{"formula": "a-GaZnO (Ga:Zn = 5:1)", "case": "Ga atom (bonded to 5 O; 3.72 Å from the defect) at interstitial H (charge -1; as a hydroxyl; nearest metals Ga at 2.4 Å, Ga at 2.6 Å, Zn at 2.6 Å, Ga at 2.7 Å and Zn at 2.9 Å)", "xc": "DFT-r2SCAN", "remark": "not checked against measurements; a learned potential made the glass; metals trap two of the electrons; includes a lasting rearrangement of the glass; without the cell's charged background, about 0.2 eV higher per unit of positive charge; with the core hole its sign may differ", "initial-state Ga 1s binding-energy shift (relative to its element's mean in the defect-free film) [eV]": 0.16, "initial-state Ga 1s binding-energy shift (relative to the same atom without the defect) [eV]": 0.11}
{"formula": "amorphous In-Ga-Zn oxide (In:Ga:Zn = 3:2:1)", "case": "Ga atom (bonded to 4 O; 3.14 Å from the defect) at interstitial H (charge -1; as a hydroxyl; nearest metals Zn at 2.2 Å, Zn at 2.4 Å, Zn at 2.5 Å, In at 3.0 Å and In at 3.1 Å)", "xc": "DFT-r2SCAN", "remark": "not checked against measurements; a learned potential made the glass; the structure isn't a minimum in HSE06; it may ionize in a larger cell; metals trap two of the electrons, and in HSE06 such forms are almost never as stable as charge +1; without the cell's charged background, about 0.2 eV higher per unit of positive charge; with the core hole its sign may differ", "initial-state Ga 1s binding-energy shift (relative to its element's mean in the defect-free film) [eV]": -0.18, "initial-state Ga 1s binding-energy shift (relative to the same atom without the defect) [eV]": -0.16}
{"formula": "a-GaZnO (Ga:Zn = 1:5)", "case": "Ga atom (bonded to 5 O; to 4 O without the defect; 3.74 Å from the defect) at an O vacancy with one H 2.8 Å away (charge -1; as H on metal; the missing O was bonded to 1 Ga and 2 Zn; the metals nearest to the vacant site are Zn at 1.5 Å, Ga at 1.6 Å, Zn at 1.9 Å, Zn at 3.2 Å and Zn at 3.5 Å)", "xc": "DFT-r2SCAN", "remark": "not checked against measurements; a learned potential made the glass; metals trap two of the electrons, and in HSE06 such forms are almost never as stable as charge +1; without the cell's charged background, about 0.2 eV higher per unit of positive charge; with the core hole its sign may differ", "initial-state Ga 1s binding-energy shift (relative to its element's mean in the defect-free film) [eV]": -0.11, "initial-state Ga 1s binding-energy shift (relative to the same atom without the defect) [eV]": -0.20}
{"formula": "amorphous In-Ga-Zn oxide (In:Ga:Zn = 2:1:3)", "case": "Ga atom (bonded to 4 O; 2.93 Å from the defect) at an O vacancy holding one H (charge +1; as H on metal; the missing O was bonded to 1 Ga and 3 Zn; nearest metals Zn at 1.8 Å, Zn at 2.0 Å, Zn at 2.3 Å, Ga at 2.9 Å and Zn at 3.4 Å)", "xc": "DFT-r2SCAN", "remark": "not checked against measurements; a learned potential made the glass; without the cell's charged background, about 0.2 eV higher per unit of positive charge; with the core hole its sign may differ", "initial-state Ga 1s binding-energy shift (relative to its element's mean in the defect-free film) [eV]": -0.02, "initial-state Ga 1s binding-energy shift (relative to the same atom without the defect) [eV]": 0.17}
{"formula": "a-InGaO (In:Ga = 2:1)", "case": "Ga atom (neighbours O at 1.82, 1.87, 1.95, 2.12 and 2.19 Å; nearest metal In at 3.06 Å), defect-free, quenched sample 3", "xc": "DFT-r2SCAN", "remark": "not checked against measurements; a learned potential made the glass", "initial-state Ga 1s binding-energy shift (relative to its element's mean in the defect-free film) [eV]": -0.01}
{"formula": "InGaZnO₄ in the amorphous phase", "case": "Ga atom (bonded to 4 O; 3.28 Å from the defect) at an O vacancy holding one H (charge -1; as H on metal; the missing O was bonded to 2 Ga and 1 Zn; nearest metals Ga at 1.4 Å, Zn at 1.9 Å, Ga at 2.3 Å, Ga at 3.0 Å and Zn at 3.4 Å)", "xc": "DFT-r2SCAN", "remark": "not checked against measurements; a learned potential made the glass; it may ionize in a larger cell; metals trap two of the electrons, and in HSE06 such forms are almost never as stable as charge +1; without the cell's charged background, about 0.2 eV higher per unit of positive charge; with the core hole its sign may differ", "initial-state Ga 1s binding-energy shift (relative to its element's mean in the defect-free film) [eV]": -0.21, "initial-state Ga 1s binding-energy shift (relative to the same atom without the defect) [eV]": -0.11}
{"formula": "a-GaZnO (Ga:Zn = 1:1)", "case": "Ga atom (bonded to 6 O; to 5 O without the defect; 3.91 Å from the defect) at an O vacancy (charge +2; the missing O was bonded to 4 Zn; nearest metals Zn at 2.3 Å, Zn at 2.5 Å, Zn at 2.7 Å, Zn at 2.7 Å and Ga at 3.3 Å)", "xc": "DFT-r2SCAN", "remark": "not checked against measurements; a learned potential made the glass; without the cell's charged background, about 0.2 eV higher per unit of positive charge; with the core hole its sign may differ", "initial-state Ga 1s binding-energy shift (relative to its element's mean in the defect-free film) [eV]": 0.44, "initial-state Ga 1s binding-energy shift (relative to the same atom without the defect) [eV]": 0.28}
{"formula": "amorphous 1:4:1 indium-gallium-zinc oxide", "case": "Ga atom (bonded to 5 O; 3.30 Å from the defect) at an O vacancy (charge +2; the missing O was bonded to 1 In and 2 Ga; nearest metals Ga at 2.6 Å, In at 2.6 Å, Ga at 2.8 Å, Ga at 3.0 Å and Ga at 3.2 Å)", "xc": "DFT-r2SCAN", "remark": "not checked against measurements; a learned potential made the glass; without the cell's charged background, about 0.2 eV higher per unit of positive charge; with the core hole its sign may differ", "initial-state Ga 1s binding-energy shift (relative to its element's mean in the defect-free film) [eV]": -0.45, "initial-state Ga 1s binding-energy shift (relative to the same atom without the defect) [eV]": 0.03}
{"formula": "a-GaZnO (Ga:Zn = 2:1)", "case": "Ga atom (bonded to 4 O; 2.96 Å from the defect) at an O vacancy holding one H (charge +1; as H on metal; the missing O was bonded to 3 Ga; nearest metals Ga at 1.7 Å, Ga at 2.1 Å, Ga at 3.0 Å, Ga at 3.0 Å and Zn at 3.1 Å)", "xc": "DFT-r2SCAN", "remark": "not checked against measurements; a learned potential made the glass; without the cell's charged background, about 0.2 eV higher per unit of positive charge; with the core hole its sign may differ", "initial-state Ga 1s binding-energy shift (relative to its element's mean in the defect-free film) [eV]": 0.66, "initial-state Ga 1s binding-energy shift (relative to the same atom without the defect) [eV]": 0.04}
{"formula": "a-InGaO (In:Ga = 1:2)", "case": "Ga atom (bonded to 4 O; 3.70 Å from the defect) at an O vacancy with one H 4.3 Å away (charge +1; as H on metal; the missing O was bonded to 1 In and 2 Ga; the metals nearest to the vacant site are Ga at 1.9 Å, In at 2.0 Å, Ga at 2.3 Å, In at 2.9 Å and Ga at 3.5 Å)", "xc": "DFT-r2SCAN", "remark": "not checked against measurements; a learned potential made the glass; without the cell's charged background, about 0.2 eV higher per unit of positive charge; with the core hole its sign may differ", "initial-state Ga 1s binding-energy shift (relative to its element's mean in the defect-free film) [eV]": 0.50, "initial-state Ga 1s binding-energy shift (relative to the same atom without the defect) [eV]": 0.32}
{"formula": "Ga₂O₃ in the amorphous phase", "case": "Ga atom (bonded to 4 O and 1 H; to 5 O without the defect; 1.74 Å from the defect) at an O vacancy holding two H (charge 0; as two H on metals; the missing O was bonded to 3 Ga; nearest metals Ga at 1.6 Å, Ga at 2.0 Å, Ga at 2.1 Å, Ga at 3.0 Å and Ga at 3.6 Å)", "xc": "DFT-r2SCAN", "remark": "not checked against measurements; a learned potential made the glass; with the core hole its sign may differ", "initial-state Ga 1s binding-energy shift (relative to its element's mean in the defect-free film) [eV]": 0.08, "initial-state Ga 1s binding-energy shift (relative to the same atom without the defect) [eV]": 0.21}
{"formula": "a-InGaO (In:Ga = 1:5)", "case": "Ga atom (bonded to 5 O; 3.97 Å from the defect) at an O vacancy (charge +2; the missing O was bonded to 1 In and 2 Ga; nearest metals Ga at 2.2 Å, In at 2.3 Å, Ga at 2.7 Å, Ga at 2.9 Å and Ga at 3.3 Å)", "xc": "DFT-r2SCAN", "remark": "not checked against measurements; a learned potential made the glass; without the cell's charged background, about 0.2 eV higher per unit of positive charge; with the core hole its sign may differ", "initial-state Ga 1s binding-energy shift (relative to its element's mean in the defect-free film) [eV]": 0.11, "initial-state Ga 1s binding-energy shift (relative to the same atom without the defect) [eV]": 0.14}
{"formula": "amorphous 2:3:1 indium-gallium-zinc oxide", "case": "Ga atom (bonded to 4 O; 3.94 Å from the defect) at an O vacancy (charge +2; the missing O was bonded to 2 Ga and 1 Zn; nearest metals Ga at 2.0 Å, Zn at 2.1 Å, Zn at 2.7 Å, Ga at 3.2 Å and Ga at 3.2 Å)", "xc": "DFT-r2SCAN", "remark": "not checked against measurements; a learned potential made the glass; includes a lasting rearrangement of the glass; without the cell's charged background, about 0.2 eV higher per unit of positive charge; with the core hole its sign may differ", "initial-state Ga 1s binding-energy shift (relative to its element's mean in the defect-free film) [eV]": -0.30, "initial-state Ga 1s binding-energy shift (relative to the same atom without the defect) [eV]": 0.28}
{"formula": "amorphous 2:1:2 indium-gallium-zinc oxide", "case": "Ga atom (bonded to 4 O; 3.55 Å from the defect) (the lower in shift of 2 such) at an O vacancy with one H 2.2 Å away (charge -1; as H on metal; the missing O was bonded to 2 In and 1 Zn; the metals nearest to the vacant site are Zn at 1.7 Å, In at 2.0 Å, In at 2.4 Å, Zn at 2.9 Å and Ga at 3.5 Å)", "xc": "DFT-r2SCAN", "remark": "not checked against measurements; a learned potential made the glass; metals trap two of the electrons, and in HSE06 such forms are almost never as stable as charge +1; without the cell's charged background, about 0.2 eV higher per unit of positive charge; with the core hole its sign may differ", "initial-state Ga 1s binding-energy shift (relative to its element's mean in the defect-free film) [eV]": 0.47, "initial-state Ga 1s binding-energy shift (relative to the same atom without the defect) [eV]": 0.27}
{"formula": "amorphous 1:2:1 indium-gallium-zinc oxide", "case": "Ga atom (bonded to 4 O; 3.65 Å from the defect) at an O vacancy (charge +2; the missing O was bonded to 1 In, 1 Ga and 1 Zn; nearest metals Zn at 2.5 Å, In at 2.8 Å, Ga at 2.9 Å, Ga at 3.2 Å and Zn at 3.3 Å)", "xc": "DFT-r2SCAN", "remark": "not checked against measurements; a learned potential made the glass; without the cell's charged background, about 0.2 eV higher per unit of positive charge; with the core hole its sign may differ", "initial-state Ga 1s binding-energy shift (relative to its element's mean in the defect-free film) [eV]": 0.16, "initial-state Ga 1s binding-energy shift (relative to the same atom without the defect) [eV]": 0.40}
{"formula": "amorphous 1:1:4 indium-gallium-zinc oxide", "case": "Ga atom (bonded to 5 O; 2.39 Å from the defect) at interstitial H (charge +1; as a hydroxyl; nearest metals Zn at 2.4 Å, Ga at 2.4 Å, Zn at 2.6 Å, In at 2.7 Å and Ga at 2.8 Å)", "xc": "DFT-r2SCAN", "remark": "not checked against measurements; a learned potential made the glass; includes a lasting rearrangement of the glass; without the cell's charged background, about 0.2 eV higher per unit of positive charge; with the core hole its sign may differ", "initial-state Ga 1s binding-energy shift (relative to its element's mean in the defect-free film) [eV]": 0.54, "initial-state Ga 1s binding-energy shift (relative to the same atom without the defect) [eV]": 0.37}